Computed values

r2SCAN+rVV10 gives Sr3Pt2Bi4 (C2/m) a resistivity times mean free path along worst axis of 86.6 ×10⁻¹⁶ Ω m².

r2SCAN predicts that trigonal CaPdIrO₆ (P-31c, trigonal) has an energy of formation of -1.3 eV/atom.

r2SCAN predicts that the Mössbauer signal from 155Gd nuclei in tetragonal Gd₂MgO₂Se₂ (P4₂/nmc, tetragonal) has an isomer shift against a source in SmPd3 (Gd) of 0.51 mm/s, a quadrupole coupling (Gd) of 6.09 mm/s, a field gradient Vzz (Gd) of 13.8 ×10²¹ V/m² and a field gradient's asymmetry (Gd) of 0.04.

r2SCAN predicts that orthorhombic Sr₃InGaSn₂ (Imm2, orthorhombic) has a reflectance (450 nm) of 50 %, a reflectance (550 nm) of 47 %, a reflectance (633 nm) of 43 % and a reflectance (650 nm) of 43 %.

r2SCAN+rVV10 predicts that triclinic C₁₃H₁₂ClNO (P-1, triclinic) has a quadrupole coupling size (N) of 4.16 MHz, a highest NQR line (N) of 3.42 MHz, a field gradient Vzz (Cl) of 34.7 ×10²¹ V/m², a field gradient's asymmetry (Cl) of 0.08, a quadrupole coupling size (Cl) of 68.5 MHz and a highest NQR line (Cl) of 34.3 MHz.

r2SCAN+rVV10 predicts that Rb4PaPu3S8 (R-3m) has a magnetisation of 0.44 T and a spin polarisation at Fermi level of 100 %.

r2SCAN predicts that orthorhombic Rh₃Ga (Imm2, orthorhombic) has a field gradient Vzz (Ga) of 4.28 ×10²¹ V/m², a field gradient's asymmetry (Ga) of 0.65, a quadrupole coupling size (Ga) of 17.7 MHz and a highest NQR line (Ga) of 9.45 MHz.

r2SCAN+U predicts that monoclinic La₄CoO₈ (C2/c, monoclinic) has an energy of formation of -3.1 eV/atom.

r2SCAN+rVV10 gives monoclinic BaCmCl₅ (C2/c, monoclinic) a band centre from the valence band top (filled shells, Cl 3p) of -1.87 eV.

r2SCAN shifted to the HSE06 gap predicts that BiRu2O6 (P-31m) has a computed onset above band gap of 0.05 eV, an onset of direct absorption at 10 per μm of 0.76 eV, a direct absorption at 589 nm of 33 per μm and an efficiency of an ideal solar cell 0.5 μm thick by direct absorption of 20.4 %.

r2SCAN predicts that monoclinic CaAuInGa (C2/m, monoclinic) has an interband ε2 (3 eV) of 15 and an interband ε2 (5 eV) of 4.9.

r2SCAN predicts that hexagonal SrNi₉P₅ (P6₃/mmc, hexagonal) has a mean interband ε2 from 800 to 2500 nm of 26.

r2SCAN predicts that monoclinic La₈CoAg₂ (C2/m, monoclinic) has an electrons per atom (filled shells, Ag 4d) of 9.7 and a band centre from the Fermi level (filled shells, Ag 4d) of -5.12 eV.

r2SCAN predicts that orthorhombic VMnB₃ (Cmcm, orthorhombic) has an electrons per atom (filled shells, V 3d) of 3.9, a band centre from the Fermi level (filled shells, V 3d) of -3.32 eV, an electrons per atom (filled shells, Mn 3d) of 5.8, a band centre from the Fermi level (filled shells, Mn 3d) of -2.76 eV, an electrons per atom (filled shells, B 2p) of 2.6 and a band centre from the Fermi level (filled shells, B 2p) of -5.85 eV.

r2SCAN gives ZrNiAl-type YPdAl a mean Bader charge (Y) of 1.65 e, a mean Bader charge (Pd) of -2.38 e and a mean Bader charge (Al) of 0.72 e.

r2SCAN predicts that monoclinic Sr₂Mg₅Zn₄ (C2/m, monoclinic) has a unscreened plasma energy of free electrons of 4.33 eV, a least unscreened plasma energy over polarisations of 3.95 eV, a lowest plasmon of 10.24 eV, a plasmonic quality −ε1/ε2 at 633 nm of 0.95, a sunlight absorbed by an opaque piece of 28 % and a daylight through a 10 nm film of 31 %.